DFT results

crystal, case, functional, remark, result
amorphous SiO2 surface bearing 4.1 OH per square nanometre, "etch step (*O)SiF3 + HF(g) → *OH + SiF4(g) (HF breaking the last Si-O back bond, with a neighbouring group of the surface as the proton's relay; once the site has reacted with 2 HF), starting geometry around one Si atom: Si-F bonds of 1.56, 1.57 and 1.57 Å, Si-O bond of 1.60 Å, in a cell of 1.45 nm²", r2SCAN+rVV10, "one patch of a glass that a learned potential made; one site of one small amorphous model; the surface is metastable, as it has a lower form", length of the new O-H bond in the product (shorter of two) 0.97 Å; length of the new O-H bond in the product (longer of two) 0.97 Å
[Cr(H2O)6]³⁺(aq) + SO4²⁻(aq) ⇌ [Cr(SO4)(H2O)5]⁺(aq) + H2O, "ligand, in any protonation state: sulfate", ωB97M-V/C-PCM//B3LYP-D4 with no outer waters, the same calculation in ωB97M-V/SMD missed its lab check, base-10 logarithm of the binding constant K at 25 °C 30.6
a-HfO2 slab with 6.7 surface OH per nm², "reaction O-H* + Ru(EtCp)2 → O-Ru(EtCp)* + EtCpH (Ru(EtCp)2 = bis(ethylcyclopentadienyl)ruthenium) at a full inhibitor layer of acetic acid (bound by AcOH + OH* → C2H3O2* + H2O; 6.7 per nm²), less one molecule per cell,, cell footprint 1.19 nm², gas pressure set to 10 Pa", transition-state theory on ωB97M-V//r2SCAN+rVV10, "not checked against measurements; a surface atom is drawn up, over an unknown barrier; an unconfirmed saddle; one patch of a glass that a learned potential made; with estimated vibrations", "Arrhenius activation energy at 250 °C, relative to the adsorbed state 2.88 eV; log10(k/s⁻¹) from the adsorbed state at 250 °C -15.3; log10 of the reaction probability per surface collision at 250 °C -27.2"
gaseous MoH(O)(OSi(NH2)3)Br2, -, ωB97X-D3(BJ), -, permanent electric dipole moment (μ) 5.69 D